{"compound": "Sn on Si's site near the interface of pseudomorphic Si0.75Ge0.25 on Si(001)", "system": "2.1 Å into the Si0.75Ge0.25 from interface 1, at a site bonded to 4 Si", "method": "r²SCAN", "remark": "one site in one model; shallow levels aren't counted", "stable charge across the gap of Si0.75Ge0.25 [e]": 0.00}
{"compound": "Si dangling bond (backed by three O) with As in place of the Si near the interface of SiO2 on Si0.75Ge0.25(110) strained to Si", "system": "4.3 Å into the amorphous SiO2 from interface 2", "method": "HSE", "remark": "one site in one model; shallow levels aren't counted", "stable charge across the gap of Si0.75Ge0.25 [e]": 0.00}
{"compound": "P replacing Si near the interface of HfO₂ over SiO₂ on Si₀.₇₅Ge₀.₂₅(001) strained to the Si lattice", "system": "7.3 Å into the Si0.75Ge0.25 from interface 1, the upper (001) face of Si0.75Ge0.25 against SiO2", "method": "TASK", "remark": "one site in one model; shallow levels aren't counted", "stable charge across the gap of Si0.75Ge0.25 [e]": 1}